We ran r2SCAN+rVV10 on a short-circuited MIM structure (insulator: wurtzite AlN(0001), electrodes: TiN(110)) (8 cation planes thick, rock-salt TiN strained to fit the film, abrupt single-domain model, at the interface that the polarization points toward) (remark: not checked against measurements; the electrode is strained by up to 6.0%) and found that its d(outermost film cations–first electrode plane) is 2.07 Å, its buckling of the first electrode layer is 0.38 Å, its areal Bader charge density of the nearer half of the electrode is -4.10 e/nm², its Bader atomic charge averaged over the film's outermost N atoms is -2.39 e and its height of the film's outermost N atom relative to its last cation plane is -0.17 Å.

When a polar o-phase (Pca21) ZrO<sub>2</sub>(001) capacitor with NiO<sub>2</sub>-terminated LaNiO<sub>3</sub>(001) top and bottom electrodes shorted together (8 cation planes thick, cubic perovskite LaNiO3 strained to fit the film, abrupt single-domain model, polarization counted from cubic fluorite, at the interface that the polarization points toward) is calculated with r2SCAN+rVV10 (remark: not checked against measurements; the electrode is strained by up to 5.7%; an electrode reconstructed), the d(outermost film cations–first electrode plane) is 1.84 Å, the buckling of the first electrode layer is 0.67 Å, the areal Bader charge density of the nearer half of the electrode is -3.82 e/nm², the Bader atomic charge averaged over the film's outermost O atoms is -1.16 e and the height of the film's outermost O atom relative to its last cation plane is 0.13 Å.

When a P4mm BaTiO<sub>3</sub>(001) slab between two RuO<sub>2</sub>-terminated SrRuO<sub>3</sub>(001) electrodes held at the same potential (17 cation planes thick, ending in BaO, cubic perovskite SrRuO3 strained to fit the film, abrupt single-domain model, with Ca in place of all the outermost cations at its top interface, polarized away from the top interface, at the interface that the polarization points away from) is calculated with r2SCAN+rVV10 (remark: not checked against measurements), the d(outermost film cations–first electrode plane) is 2.03 Å, the buckling of the first electrode layer is 0.00 Å, the areal Bader charge density of the nearer half of the electrode is -1.23 e/nm², the Bader atomic charge averaged over the film's outermost O atoms is -1.14 e and the height of the film's outermost O atom relative to its last cation plane is 0.13 Å.

We ran r2SCAN+rVV10 on an MFM capacitor at 0 V (ferroelectric: tetragonal P4mm BaTiO<sub>3</sub> (001), both electrodes: Pt (001)) (21 cation planes thick, ending in BaO, fcc Pt strained to fit the film, abrupt single-domain model, at the interface that the polarization points away from) (remark: not checked against measurements) and found that its d(outermost film cations–first electrode plane) is 2.67 Å, its buckling of the first electrode layer is 0.45 Å, its areal Bader charge density of the nearer half of the electrode is -0.02 e/nm², its Bader atomic charge averaged over the film's outermost O atoms is -1.18 e and its height of the film's outermost O atom relative to its last cation plane is 0.35 Å.

We ran r2SCAN+rVV10 on a shorted metal-ferroelectric-metal structure of Pca2_1 Hf<sub>0.5</sub>Zr<sub>0.5</sub>O<sub>2</sub>(001) with W(110) as top and bottom electrodes (8 cation planes thick, ordered alloy, bcc W strained to fit the film, abrupt single-domain model, polarization counted from cubic fluorite, with Nb in place of all the outermost cations and 1/2 O added for each outermost cation at its top interface, polarized away from the top interface, at the interface that the polarization points away from) (remark: not checked against measurements) and found that its d(outermost film cations–first electrode plane) is 2.78 Å, its buckling of the first electrode layer is 0.32 Å, its areal Bader charge density of the nearer half of the electrode is 6.02 e/nm², its Bader atomic charge averaged over the film's outermost O atoms is -1.17 e and its height of the film's outermost O atom relative to its last cation plane is 1.48 Å.

When (001)-oriented polar orthorhombic HfO<sub>2</sub> (space group Pca2_1) between short-circuited nitrogen-terminated TaN(111) electrodes (8 cation planes thick, rock-salt TaN strained to fit the film, abrupt single-domain model, polarization counted from cubic fluorite, at the interface that the polarization points toward) is calculated with r2SCAN+rVV10 (remark: not checked against measurements; an electrode reconstructed; the film reconstructed here), the d(outermost film cations–first electrode plane) is 2.10 Å, the buckling of the first electrode layer is 0.84 Å, the areal Bader charge density of the nearer half of the electrode is -2.98 e/nm², the Bader atomic charge averaged over the film's outermost O atoms is -1.27 e and the height of the film's outermost O atom relative to its last cation plane is 0.15 Å.

We ran r2SCAN+rVV10 on the short-circuited NiAl(001)/wz-AlN(0001)/NiAl(001) heterostructure with each electrode terminated by its Ni plane (8 cation planes thick, CsCl-type NiAl strained to fit the film, abrupt single-domain model, at the interface that the polarization points away from) (remark: not checked against measurements; the electrode is strained by up to 6.0%) and found that its d(outermost film cations–first electrode plane) is 2.37 Å, its buckling of the first electrode layer is 0.09 Å, its areal Bader charge density of the nearer half of the electrode is 2.85 e/nm², its Bader atomic charge averaged over the film's outermost N atoms is -2.09 e and its height of the film's outermost N atom relative to its last cation plane is 0.61 Å.

When an MFM capacitor at 0 V (ferroelectric: tetragonal P4mm BaTiO<sub>3</sub> (001), both electrodes: Rh (001)) (16 cation planes thick, ending in TiO2 below and BaO above, fcc Rh strained to fit the film, abrupt single-domain model, polarized toward the top interface, at the interface that the polarization points toward) is calculated with r2SCAN+rVV10 (remark: not checked against measurements), the d(outermost film cations–first electrode plane) is 3.11 Å, the buckling of the first electrode layer is 0.07 Å, the areal Bader charge density of the nearer half of the electrode is -1.45 e/nm², the Bader atomic charge averaged over the film's outermost O atoms is -1.23 e and the height of the film's outermost O atom relative to its last cation plane is -0.16 Å.

We ran r2SCAN+rVV10 on an MFM capacitor at 0 V (ferroelectric: tetragonal P4mm BaTiO<sub>3</sub> (001), both electrodes: Cr (001)) (16 cation planes thick, ending in TiO2 below and BaO above, bcc Cr strained to fit the film, single domain, polarized away from the top interface, reached by spontaneous reversal from the opposite polarity, at the interface that the polarization points toward) (remark: not checked against measurements) and found that its d(outermost film cations–first electrode plane) is 1.80 Å, its buckling of the first electrode layer is 0.00 Å, its areal Bader charge density of the nearer half of the electrode is 2.90 e/nm², its Bader atomic charge averaged over the film's outermost O atoms is -1.27 e and its height of the film's outermost O atom relative to its last cation plane is -0.08 Å.

We ran r2SCAN+rVV10 on a shorted capacitor of polar (Pca21) HfO2 (001) between Nb(110) electrodes (8 cation planes thick, bcc Nb strained to fit the film, abrupt single-domain model, polarization counted from cubic fluorite, at the interface that the polarization points toward) (remark: not checked against measurements) and found that its d(outermost film cations–first electrode plane) is 2.67 Å, its buckling of the first electrode layer is 0.65 Å, its areal Bader charge density of the nearer half of the electrode is 0.90 e/nm², its Bader atomic charge averaged over the film's outermost O atoms is -1.33 e and its height of the film's outermost O atom relative to its last cation plane is 1.18 Å.

We ran r2SCAN+rVV10 on a shorted capacitor of wurtzite Al0.67Sc0.33N (0001) between Mo(110) electrodes (8 cation planes thick, ordered alloy with zigzag chains of the rarer cation, bcc Mo strained to fit the film, abrupt single-domain model, with 1 N added for each outermost cation at its top interface, polarized away from the top interface, at the interface that the polarization points away from) (remark: not checked against measurements; an electrode reconstructed) and found that its d(outermost film cations–first electrode plane) is 3.14 Å, its buckling of the first electrode layer is 1.45 Å, its areal Bader charge density of the nearer half of the electrode is 15.87 e/nm², its Bader atomic charge averaged over the film's outermost N atoms is -1.63 e and its height of the film's outermost N atom relative to its last cation plane is 4.11 Å.

We ran r2SCAN+rVV10 on a short-circuited MIM structure (insulator: wurtzite AlN(0001), electrodes: CoSi<sub>2</sub>(110)) (8 cation planes thick, fluorite-type CoSi2 strained to fit the film, abrupt single-domain model, at the interface that the polarization points away from) (remark: not checked against measurements) and found that its d(outermost film cations–first electrode plane) is 2.39 Å, its buckling of the first electrode layer is 0.13 Å, its areal Bader charge density of the nearer half of the electrode is 6.00 e/nm², its Bader atomic charge averaged over the film's outermost N atoms is -2.30 e and its height of the film's outermost N atom relative to its last cation plane is 0.73 Å.

We ran r2SCAN+rVV10 on a wurtzite-structured AlN(0001) thin film with ruthenium (0001) top and bottom electrodes shorted together (8 cation planes thick, hcp Ru strained to fit the film, abrupt single-domain model, at the interface that the polarization points away from) (remark: not checked against measurements) and found that its d(outermost film cations–first electrode plane) is 2.64 Å, its buckling of the first electrode layer is 0.05 Å, its areal Bader charge density of the nearer half of the electrode is 2.92 e/nm², its Bader atomic charge averaged over the film's outermost N atoms is -2.08 e and its height of the film's outermost N atom relative to its last cation plane is 0.61 Å.

We ran r2SCAN+rVV10 on a short-circuited MIM structure (insulator: wurtzite AlN(0001), electrodes: WSi<sub>2</sub>(110)) (8 cation planes thick, tetragonal WSi2 strained to fit the film, abrupt single-domain model, at the interface that the polarization points toward) (remark: not checked against measurements; an electrode reconstructed) and found that its d(outermost film cations–first electrode plane) is 2.52 Å, its buckling of the first electrode layer is 0.30 Å, its areal Bader charge density of the nearer half of the electrode is -5.17 e/nm², its Bader atomic charge averaged over the film's outermost N atoms is -2.39 e and its height of the film's outermost N atom relative to its last cation plane is -0.55 Å.

We ran r2SCAN+rVV10 on a shorted metal-ferroelectric-metal structure of Pca2_1 HfO<sub>2</sub>(001) with Re(0001) as top and bottom electrodes (8 cation planes thick, hcp Re strained to fit the film, abrupt single-domain model, polarization counted from cubic fluorite, at the interface that the polarization points toward) (remark: not checked against measurements; the electrode is strained by up to 5.3%) and found that its d(outermost film cations–first electrode plane) is 2.54 Å, its buckling of the first electrode layer is 0.08 Å, its areal Bader charge density of the nearer half of the electrode is -1.23 e/nm², its Bader atomic charge averaged over the film's outermost O atoms is -1.23 e and its height of the film's outermost O atom relative to its last cation plane is 0.36 Å.

When FE KNbO<sub>3</sub> (tetragonal, P4mm, (001) orientation) between the Rh-terminated faces of two RhAl(001) electrodes shorted together (17 cation planes thick, ending in NbO2, CsCl-type RhAl strained to fit the film, abrupt single-domain model, at the interface that the polarization points away from) is calculated with r2SCAN+rVV10 (remark: not checked against measurements; the electrode is strained by up to 5.6%), the d(outermost film cations–first electrode plane) is 2.19 Å, the buckling of the first electrode layer is 0.00 Å, the areal Bader charge density of the nearer half of the electrode is 0.19 e/nm², the Bader atomic charge averaged over the film's outermost O atoms is -1.18 e and the height of the film's outermost O atom relative to its last cation plane is 0.07 Å.

When a shorted capacitor of polar (Pca21) ZrO2 (001) between Re(0001) electrodes (8 cation planes thick, hcp Re strained to fit the film, abrupt single-domain model, polarization counted from cubic fluorite, at the interface that the polarization points away from) is calculated with r2SCAN+rVV10 (remark: not checked against measurements; the electrode is strained by up to 6.0%), the d(outermost film cations–first electrode plane) is 2.74 Å, the buckling of the first electrode layer is 0.04 Å, the areal Bader charge density of the nearer half of the electrode is 2.84 e/nm², the Bader atomic charge averaged over the film's outermost O atoms is -1.19 e and the height of the film's outermost O atom relative to its last cation plane is 1.35 Å.

We ran r2SCAN+rVV10 on a shorted metal-ferroelectric-metal structure of Pca2_1 ZrO<sub>2</sub>(001) with Rh(111) as top and bottom electrodes (8 cation planes thick, fcc Rh strained to fit the film, abrupt single-domain model, polarization counted from cubic fluorite, at the interface that the polarization points away from) (remark: not checked against measurements) and found that its d(outermost film cations–first electrode plane) is 3.04 Å, its buckling of the first electrode layer is 0.24 Å, its areal Bader charge density of the nearer half of the electrode is 1.65 e/nm², its Bader atomic charge averaged over the film's outermost O atoms is -1.15 e and its height of the film's outermost O atom relative to its last cation plane is 1.69 Å.

We ran r2SCAN+rVV10 on a shorted capacitor of polar (Pca21) Hf0.5Zr0.5O2 (001) between Cu(111) electrodes (8 cation planes thick, ordered alloy, fcc Cu strained to fit the film, abrupt single-domain model, polarization counted from cubic fluorite, at the interface that the polarization points toward) (remark: not checked against measurements; the film reconstructed here) and found that its d(outermost film cations–first electrode plane) is 2.57 Å, its buckling of the first electrode layer is 0.48 Å, its areal Bader charge density of the nearer half of the electrode is -1.90 e/nm², its Bader atomic charge averaged over the film's outermost O atoms is -1.28 e and its height of the film's outermost O atom relative to its last cation plane is 0.45 Å.

We ran r2SCAN+rVV10 on an MFM capacitor at 0 V (ferroelectric: tetragonal P4mm BaTiO<sub>3</sub> (001), both electrodes: Pd (001)) (16 cation planes thick, ending in TiO2 below and BaO above, fcc Pd strained to fit the film, abrupt single-domain model, polarized toward the top interface, at the interface that the polarization points toward) (remark: not checked against measurements) and found that its d(outermost film cations–first electrode plane) is 2.91 Å, its buckling of the first electrode layer is 0.14 Å, its areal Bader charge density of the nearer half of the electrode is -1.44 e/nm², its Bader atomic charge averaged over the film's outermost O atoms is -1.23 e and its height of the film's outermost O atom relative to its last cation plane is -0.15 Å.

We ran r2SCAN+rVV10 on (001)-oriented polar orthorhombic Hf<sub>0.5</sub>Zr<sub>0.5</sub>O<sub>2</sub> (space group Pca2_1) between short-circuited nitrogen-terminated NbN(111) electrodes (8 cation planes thick, ordered alloy, rock-salt NbN strained to fit the film, abrupt single-domain model, polarization counted from cubic fluorite, at the interface that the polarization points toward) (remark: not checked against measurements; an electrode reconstructed; the film reconstructed here) and found that its d(outermost film cations–first electrode plane) is 2.05 Å, its buckling of the first electrode layer is 0.38 Å, its areal Bader charge density of the nearer half of the electrode is -2.98 e/nm², its Bader atomic charge averaged over the film's outermost O atoms is -1.26 e and its height of the film's outermost O atom relative to its last cation plane is 0.47 Å.

We ran r2SCAN+rVV10 on an MFM capacitor at 0 V (ferroelectric: tetragonal P4mm BaTiO<sub>3</sub> (001), both electrodes: Ir (001)) (17 cation planes thick, ending in TiO2, fcc Ir strained to fit the film, abrupt single-domain model, at the interface that the polarization points toward) (remark: not checked against measurements) and found that its d(outermost film cations–first electrode plane) is 1.95 Å, its buckling of the first electrode layer is 0.00 Å, its areal Bader charge density of the nearer half of the electrode is 0.37 e/nm², its Bader atomic charge averaged over the film's outermost O atoms is -1.15 e and its height of the film's outermost O atom relative to its last cation plane is -0.10 Å.

We ran r2SCAN+rVV10 on a short-circuited Pt(110)/wurtzite Al<sub>0.67</sub>Sc<sub>0.33</sub>N(0001)/Pt(110) capacitor (8 cation planes thick, ordered alloy with zigzag chains of the rarer cation, fcc Pt strained to fit the film, abrupt single-domain model, at the interface that the polarization points away from) (remark: not checked against measurements; the electrode is strained by up to 6.5%) and found that its d(outermost film cations–first electrode plane) is 2.40 Å, its buckling of the first electrode layer is 0.17 Å, its areal Bader charge density of the nearer half of the electrode is 0.66 e/nm², its Bader atomic charge averaged over the film's outermost N atoms is -1.83 e and its height of the film's outermost N atom relative to its last cation plane is 0.59 Å.

When an MFM capacitor at 0 V (ferroelectric: tetragonal P4mm KNbO<sub>3</sub> (001), both electrodes: Ir (001)) (17 cation planes thick, ending in KO, fcc Ir strained to fit the film, abrupt single-domain model, at the interface that the polarization points toward) is calculated with r2SCAN+rVV10 (remark: not checked against measurements), the d(outermost film cations–first electrode plane) is 2.63 Å, the buckling of the first electrode layer is 0.25 Å, the areal Bader charge density of the nearer half of the electrode is 0.57 e/nm², the Bader atomic charge averaged over the film's outermost O atoms is -1.11 e and the height of the film's outermost O atom relative to its last cation plane is 0.27 Å.